When a surface Mg atom (bonded to 5 O, and to Cl of the adsorbate; 0.1 Å above the adsorbate-free surface's top heavy atom) beside intact adsorbed AlMe2Cl on pristine MgO(100) (adsorbate coverage of 0.71 per nm²) is calculated with PBEsol ΔSCF on r²SCAN+rVV10 geometries (remark: its lab check passed, but had no case like this), the Mg 2p3/2 binding energy shift relative to the substrate peak is 0.61 eV.